First-principles data

amorphous In-Ga-Zn oxide (In:Ga:Zn = 3:2:1), H atom (neighbours Ga at 1.78 Å (which has 4 O), In at 1.85 Å (5 O); nearest O at 2.32 and 2.47 Å) at an O vacancy holding two H (charge 0; as two H on metals; the missing O was bonded to 2 In, 1 Ga and 1 Zn; nearest metals Zn at 1.7 Å, Ga at 2.0 Å, In at 2.8 Å, In at 2.8 Å and In at 3.2 Å) by HSE06 on r2SCAN geometries (remark: such values missed their lab check, which had only other elements; a learned potential made the glass; includes a lasting rearrangement of the glass) => ²H quadrupolar coupling constant (C_Q) 0.072 MHz, asymmetry η_Q of the quadrupole coupling tensor 0.12
amorphous Ga-Zn oxide (Ga:Zn = 1:1), H atom (neighbours Zn at 1.62 Å (which has 3 O), Ga at 1.70 Å (3 O); nearest O at 2.49 and 2.58 Å; H at 2.08 Å) at an O vacancy holding two H (charge 0; as two H on metals; the missing O was bonded to 2 Ga and 1 Zn; nearest metals Ga at 1.7 Å, Ga at 2.0 Å, Zn at 2.4 Å, Zn at 3.0 Å and Zn at 3.3 Å) by DFT (r2SCAN) (remark: such values missed their lab check, which had only other elements; a learned potential made the glass) => ²H quadrupolar coupling constant (C_Q) 0.087 MHz, asymmetry η_Q of the quadrupole coupling tensor 0.21